DFT-r2SCAN run on Ta2N (space group P-3m1) finished: bulk modulus = 292 GPa [observed: Ta2N (phase not stated): bulk modulus = 360 GPa]
DFT-r2SCAN run on Ag48In15P (space group P-6m2) finished: bulk modulus = 93 GPa